Task: estimate the PBEsol+D3(BJ) result for KInSe2 (I-42d) (+2% (001) biaxial strain, out-of-plane dimension fixed).
Answer: mean electron effective mass 0.27 m_e

Q: What does PBE give for La2PbHfO6 (R-3) (under 2 GPa)?
A: The volume is 16 Å³/atom.